formula	symmetry	case	theory	remark	result
AgZnPO4	I-4	-	HSE06	-	theoretical energy gap 3.81 eV
Mg$_3$Ga$_2$O$_6$	R3m	-	GW (G0W0@HSE06)	-	theoretical minimum direct energy gap 5.193 eV
Pb4SbSe2Br	I4/mmm	-	HISS	-	volume per atom 31.1 Å3/atom
RbSrCaO$_6$I	R3	at 2.5 GPa	HSE06	-	volume per atom 15.6 Å3/atom
PdGa$_2$	Fm-3m	-	PBEsol	-	volume per atom 17.1 Å3/atom
In$_2$AlGaTe$_4$	P1	-	r2SCAN	-	theoretical energy gap 0.81 eV
Sr$_2$Cu$_2$SSeF$_2$	P4mm	-	PBEsol	-	electron effective mass m* 0.28 m0
ilmenite-type MgGeO3	R-3	-1.5% biaxial strain in the (10-10) plane	PBEsol	-	wavenumber of the lowest-lying optical phonon at the Brillouin zone centre (negative if imaginary) 201.6 cm⁻¹
SrCaBi2O6	R3	-2.25% biaxial strain in the (10-10) plane, other dimensions held	PET-MAD-S 1.6 (machine-learned potential)	-	energy relative to the unstrained structure 10.39 meV per atom; average of the two in-plane principal stresses (tension taken as positive) -5.139 GPa
Rb$_3$ClI$_2$	P-3m1	-	MACE-MPA-0 (machine-learned potential)	without LO-TO splitting	highest Γ-point phonon frequency 128 cm⁻¹
Au5ZnAl2	Cmmm	-	HSE06	-	theoretical energy gap 0.00 eV
Ca$_2$AlCoO$_5$	P1	-	PBEsol	not the ground state	volume per atom 11.4 Å3/atom